1. L10 AuCu, (101) facet, 15.5 Å film: r2SCAN+SOC (remark: doubtful) DOS within ~0.2 eV of EF 0.284 states/eV per atom
2. Ti2Pt2Pd (P4/mbm, #127): r2SCAN+SOC DOS within ~0.2 eV of EF 0.567 states/eV per atom